r2SCAN predicts that O diffusion along the coherent interface of W(001) with TiN(001) (matched at 1:1 surface cells, rotated by 0°, TiN strained by 5.9% and 5.9%) (remark: this method missed its lab check; an idealized interface) has a ΔE for moving the solute from its most stable bulk W site to the segregation site (negative = downhill) of -1.61 eV.
PBEsol gives Ti solute at the Σ5 (210)[001] STGB in bcc W (GB solute coverage = 1.11 atoms nm⁻²) (remark: the same calculation in r2SCAN missed its lab check) a strongest-binding-site segregation energy, relative to the most stable site in bulk W (negative if bound) of 0.01 eV.